Cu3Pt [Pmm2] by r²SCAN -> λ_ep 0.145, mean free path of electrons at 300 K 28.07 nm
RuTa3 [Fm-3m, #225] by r²SCAN -> λ_ep 0.267, mean free path of electrons at 300 K 12.15 nm